DFT results

SnPbI6 (R3, No. 146) was studied in PBE+D3 (remark: without LO-TO splitting), where its ω_max(Γ) equals 149 cm^-1.
Within EAM (force field), Fe5PtNi4 (Pmmm) (remark: without LO-TO splitting) is found to have an ω_max(Γ) of 291 cm^-1.